* titanium niobium aluminum carbide (Ti5NbAl2C4) (#156), neutral Ti on the Al site (next to 6 Al, 3 Nb and 3 Ti), cell size N_atoms = 48: r²SCAN+D3(BJ) electronic DOS in a window of about ±0.4 eV centered on the Fermi energy 0.367 states/eV per atom
* AuCu3-type Pd3Yb: HSE06 theoretical E_g 0.0 eV
* Pt-Cu compound Pt7Cu4 (#2), (010) facet, 4.6-Å-thick slab: PBEsol theoretical E_g 0.0 eV
* Ti-Ni compound TiNi2 (#194): PBEsol average volume per atom 12 Å³ per atom
* molybdenum tungsten osmium telluride (Mo3WOs2Te8) (#1): r²SCAN+rVV10 (remark: doubtful: it includes the strain energy of another functional's geometry) E_mix (ref. Mo2OsTe4 and W2OsTe4, both P-1) -1.391 meV/atom
* cadmium zinc tin oxide (Cd3ZnSn2O8) (#44), neutral Zn on the Cd site (6-fold site), cell size N_atoms = 28: r²SCAN+D3(BJ)-ATM theoretical widest band gap in the vicinity of the Fermi level 0.949 eV, theoretical gap between the highest occupied and lowest unoccupied levels 0.949 eV
* barium gallium antimonide (Ba6GaSb2) (#189): PET-MAD-S 1.6 (machine-learned potential) ΔH_f -0.9 eV per atom
* calcium zinc oxide (Ca5ZnO6) (#12), (010) facet, 10.0-Å-thick slab: HSE06 mean distance to the closest neighbouring atom 2.197 angstrom, slab thickness between the outermost nuclei 8.181 angstrom, minimum atomic pair distance r_min 1.987 angstrom
* CdNiF4 (Cmmm), (100) surface, 10.4 Å film: PBEsol valence band maximum below the vacuum level 6.9 eV
* Ti-Ta-Ir compound TiTaIr2 (#123), neutral Ir on the Ti site, relative to the pure elements, supercell of 32 atoms: vdW-DF-cx (remark: doubtful: it includes the strain energy of another functional's geometry) formation energy E_f 0.5 eV
* calcium tin selenide (CaSn2Se3) (#12), (010) facet, 12.7-Å-thick slab: r²SCAN+rVV10 surface energy per unit area 0.5 J/m^2
* calcium magnesium sulfide (CaMg2S3) (#164), (10-10) facet, 9.8-Å-thick slab: r²SCAN valence band maximum below the vacuum level 4.5 eV
* Y-Au-Al compound YAu2Al2 (#139), neutral O interstitial, cell size N_atoms = 25: r²SCAN maximum host-atom displacement Δr_max 0.609 angstrom
* W8Ge2GaSi13 (#107), small pair separation: mBEEF electronic DOS in a window of about ±0.4 eV centered on the Fermi energy 0.197 states/eV per atom
* FePt3Ga (C2/c), (100) surface, 6.5 Å film: r²SCAN (remark: doubtful) DOS spin polarization near E_F -12.60 %
* BeHgS2 (I-42d), (110) surface, 3.8 Å film: PBEsol+D3(BJ) theoretical E_g^dir 2.541 eV